formula & space group & method & V/N [Å³/atom] \\
\hline
Sc6SiTe5 & C2/m & GGA-PBEsol & 23.8 \\
Cr1 Mn1 Ru2 & C2/m & SevenNet-l3i5 (machine-learned potential) & 13.2 \\
Cu1 O3 Sn1 & R$\bar{3}$ & r2SCAN meta-GGA & 11.3 \\
Te4 Ti1 & P4/mcc & rev-vdW-DF2 & 28.6 \\
Ag3 Cu4 Hf4 Pd1 & I4mm & MACE-MPA-0 (machine-learned potential) & 16.8 \\
Ni5 Pd1 Pt4 & P4/mmm & MACE-MPA-0 (machine-learned potential) & 13.4 \\
O3 Si1 Sn1 & Cmcm & rev-vdW-DF2 & 11.5 \\
Ce2Ru2Al & Cmce & MACE-MPA-0 (machine-learned potential) & 20.4 \\
Pd1 Pt3 Ti4 & Fmm2 & r2SCAN meta-GGA & 15.5 \\
VMoNi8 & P4/m & HISS & 10.8 \\
P1 Sb3 Sc5 Se1 & Cm & r2SCAN meta-GGA & 23.2 \\
Ca2 O6 Sb1 Sc1 & Fm$\bar{3}$m & PET-MAD-S 1.6 (machine-learned potential) & 12.7 \\